La2Ag3Zn2 in Cmcm by r2SCAN meta-GGA -> nearest-neighbour Ag–Zn distance 2.67 angstrom, nearest-neighbour La–Ag distance 3.15 angstrom
TaRe3Be8 in P3m1, trigonal by r2SCAN meta-GGA -> mean atomic volume 10 Å³ per atom
Sr3Ag2Ga7 in R-3m, rhombohedral by r2SCAN meta-GGA -> reflectivity at 450 nm 61 %, reflectivity at 550 nm 67 %, reflectivity at 633 nm 67 %, reflectivity at 650 nm 67 %
CsK2Tl3F6 in C2/m, monoclinic by r2SCAN meta-GGA -> Vzz(Cs) -9.75 ×10²¹ V/m², EFG asymmetry parameter η at the Cs site 0.85, magnitude of e²qQ/h at the Cs site 0.809 MHz, max. NQR freq. (Cs) 0.160 MHz, Vzz(K) -1.57 ×10²¹ V/m², EFG asymmetry parameter η at the K site 0.38
VPd4Al in P4/mmm by r2SCAN meta-GGA -> 400–700 nm absorption cross section per volume of a sphere in water in the small-particle limit 17 μm²/μm³, 700–1350 nm absorption cross section per volume of a sphere in water in the small-particle limit 4.1 μm²/μm³
Na2Cr2SnS6 in C2/m by r²SCAN with spin–orbit coupling -> magnetocrystalline anisotropy K 0.036 MJ/m³, MAE 0.025 meV per magnetic atom
Tl3(HSeO4)(SeO4) in Cm, monoclinic by HSE06 hybrid DFT -> computed minimum vertical gap between the valence and conduction bands 4.89 eV, computed electronic band gap Eg with SOC included 4.69 eV, computed lowest direct bandgap including spin-orbit interaction 4.69 eV
Ac2H2TeS in P-3m1 by HSE06 hybrid DFT -> computed band gap 2.8 eV